Simulation summary

HSE06 on r2SCAN+rVV10 geometries predicts that the 180° polarization domain wall on (21-30) in wurtzite-structure Al$_{0.917}$Ga$_{0.083}$N (an IDB* with a kink every 2½ cells, whose step moves those kinks, one random arrangement of 216 sites) (remark: not checked against measurements) has a domain wall energy of 299 mJ/m².